Simulation summary

When Pb₃Fe₄O₉ (lead iron oxide) (space group R3̄) is calculated with r2SCAN+U, the density is 5.99 g/cc and the signed distance to the hull of all other phases (positive above) is 125 meV per atom.

When Sr₂TeO₅ (space group P2₁/c) is calculated with r²SCAN, the atomic volume is 14.7 Å3/atom.

We ran r²SCAN on BaMnGe (barium manganese germanide) (space group P4/nmm) and found that its formation energy is -0.54 eV per atom.

We ran r2SCAN+rVV10 on In₃NbS₆ (indium niobium sulfide) (space group C2/m) and found that its atomic volume is 22.5 Å3/atom.

We ran r²SCAN on the Hf-Mo-Mn compound HfMoMn (space group Imma) and found that its total magnetic moment per atom is 0.00 μB per atom.

We ran r²SCAN on Y₂CuO₄ (yttrium copper oxide) (space group Cmce) and found that its atomic volume is 12.5 Å3/atom.

We ran r²SCAN on Ca₂Sc₂O₅ (calcium scandium oxide) (space group Cmcm) and found that its bulk modulus is 147 GPa.

We ran r²SCAN on ScMnSi₂ (scandium manganese silicide) (space group Pmmn) and found that its formation energy is -0.50 eV per atom.

When the Tc-Ru compound TcRu₃ (space group P6₃/mmc) is calculated with r²SCAN, the bulk modulus is 338 GPa.

When Ba3Ni3As4 (space group C2/m) (no spin) is calculated with r²SCAN, the formation energy is -0.84 eV per atom.

When NaCu₂O₃ (sodium copper oxide) (space group Cmmm) is calculated with r2SCAN+U, the formation energy is -0.90 eV per atom.

When Lu₂VO₅ (lutetium vanadium oxide) (space group C2/m) is calculated with r2SCAN+U, the atomic volume is 12.2 Å3/atom.